DFT results

tetragonal MgCN2(110) surface (I-42d), 6.3 Å film by MS1 -> conduction band minimum below the vacuum level 1.79 eV
monoclinic HfS2Br2 (C2/m), two-dimensional crystal, 1 layer by LDA -> conduction band minimum below the vacuum level 4.59 eV
rhombohedral SnInTe (R-3m), two-dimensional crystal, 2 layers by r2SCAN+D3(BJ) -> conduction band minimum below the vacuum level 4.43 eV
monoclinic NiY2F8(110) surface (C2/m), 16.5 Å film by r²SCAN -> conduction band minimum below the vacuum level 2.32 eV
InAlTe2 (R3m), (11-20) surface, 4.1 Å film by BEEF-vdW -> conduction band minimum below the vacuum level 4.70 eV
rhombohedral NiInO3(11-20) surface (R3c), 7.8 Å film by r²SCAN -> conduction band minimum below the vacuum level 6.15 eV
LaH2Cl, neutral vacancy on the hydrogen sublattice (6-fold site) in a sheet, 72-atom cell by WC (remark: doubtful) -> conduction band minimum below the vacuum level 4.10 eV
SiP, two-dimensional crystal by TASK -> conduction band minimum below the vacuum level 3.75 eV